- amorphous InGaZnO4 (a-InGaZnO4), Ga atom (bonded to 4 O; 3.22 Å from the defect) at interstitial H (charge -1; as a hydroxyl; nearest metals Zn at 2.3 Å, Ga at 2.3 Å, In at 2.6 Å, Ga at 2.7 Å and Ga at 3.2 Å): HSE06 on r2SCAN geometries (remark: such values missed their lab check; a learned potential made the glass; it may ionize in a larger cell; metals trap two of the electrons, and in HSE06 such forms are almost never as stable as charge +1; includes a lasting rearrangement of the glass) ⁷¹Ga C_Q -17.4 MHz